crystal & space group & case & theory & remark & result \\
\hline
Ir₂Co & C2/m, #12 & (100) surface plane, 14.0 Å film & PBEsol+DMFT & - & highest long-lived on-site d-electron moment in the paramagnetic (PM) phase 0.789 Bohr magnetons; maximum instantaneous local moment of a d shell 1.649 Bohr magnetons; effective mass enhancement 1.607 \\
Ti₃Fe₈Al & P3m1, #156 & V_Ti⁰ (next to 12 Fe and 4 Ti), 36-atom cell, from the pure elements & GGA-PBEsol & - & energy of formation 3.76 eV \\
Ir₃PtAl₄ & P4/mmm, #123 & (110) surface plane, 4.1 Å film & HISS & doubtful & WF 5.01 eV \\
Ca₆Mg₂N & Fm3̄m, #225 & (111) surface plane, 17.7 Å film & GGA-PBEsol & - & surface energy 0.59 J/m2 \\